{"formula": "Sr2Zn4GaSn3", "sg": "P-4m2", "xc": "DFT (r2SCAN)", "mean Bader charge (Sr) [e]": 1.39, "mean Bader charge (Zn) [e]": -0.13, "mean Bader charge (Ga) [e]": -0.33, "mean Bader charge (Sn) [e]": -0.64}
{"formula": "AuSnSe2", "sg": "R-3m", "xc": "r²SCAN+rVV10", "mean Bader charge (Au) [e]": 0.04, "mean Bader charge (Sn) [e]": 1.13, "mean Bader charge (Se) [e]": -0.59}
{"formula": "La6CoPtAu2", "sg": "P2_1/c", "xc": "DFT (r2SCAN)", "mean Bader charge (La) [e]": 1.21, "mean Bader charge (Co) [e]": -1.66, "mean Bader charge (Pt) [e]": -1.86, "mean Bader charge (Au) [e]": -1.87}
{"formula": "Mg14GaSn", "sg": "Amm2", "xc": "DFT (r2SCAN)", "mean Bader charge (Ga) [e]": -1.95, "mean Bader charge (Sn) [e]": -2.63}